First-principles data

Within vdW-DF-cx, InCu4Sn (space group F-43m) is found to have a calculated electronic band gap of 0.0 eV.
Cd3SnSe4 (space group I-42m) (+2% uniaxial strain along [100], other dimensions held) was studied in r2SCAN+D3(BJ), where its calculated electronic band gap equals 1.2 eV.